Calculated properties

Cr2B9P13 (Amm2, no. 38) by r²SCAN → formation enthalpy -0.39 eV atom⁻¹